First-principles data

Formula; Space group; Functional; Heat of formation [eV/atom]
TaAs2; P6422; hybrid DFT (HSE06); -0.16
Na3AuO; Pm-3m; DFT (PBEsol); -0.78